Crystal; Space group; System; Method; Remark; Result
bixbyite In2O3; -; Ti_In–N_O pair, charge +1, spin 1/2, on the In site with 6 O at a mean 2.19 Å, about C1 symmetry, nucleus: In with 5 O at 2.09 to 2.20 Å and 1 N at 2.50 Å, 2.5 Å from the atom with the most spin; PBEsol on HSE06 geometries; this charge is never the stable one; "e²Qq/h of ¹¹⁵In -98.2 MHz; N↑ − N↓ in the atom's Voronoi cell 0.010 electrons"
monoclinic ZnGaInO4; P2/m; Re_Ga center, Ga and Zn ordered in rows, charge +1, spin 3/2, about C1 symmetry, nucleus: In with 6 O at 2.13 to 2.25 Å, 3.7 Å from the atom with the most spin; PBEsol on HSE06 geometries; the sign means little, as η is near 1; e²Qq/h of ¹¹⁵In -160 MHz
monoclinic HfO2; P21/c; In on Hf's site next to Y on Hf's site, charge -1, spin 1/2, about C1 symmetry, nucleus: In with 7 O at 2.08 to 2.50 Å, part of the defect, 2.5 Å from the atom with the most spin; DD-PBE0 on HSE06 geometries; this charge is never the stable one; "e²Qq/h of ¹¹⁵In 153 MHz; N↑ − N↓ in the atom's Voronoi cell -0.002 electrons"